crystal	space group	system	experiment	theory	remark	net magnetic moment μ [Bohr magnetons per atom]
orthorhombic Cr2Se2ClI	Pmm2, #25	(001) biaxial strain, ε = +2%	-	hybrid DFT (HSE06)	-	1.00
triclinic C32H22CuN8O4S4	P1, #1	-	-	HSE06+D3(BJ)	-	0.01
beta-BiFeO3	Pnma	-	BiFeO3 (perovskite): saturation moment per atom = 0.01 μB (in a saturating field, 5 K, weak ferromagnetism of canted antiferromagnet, epitaxial film, SQUID magnetometry)	DFT (r2SCAN)	not the ground state	1.00
Mn2SiSe4	I-42m	-	-	PBEsol+SOC	-	0.00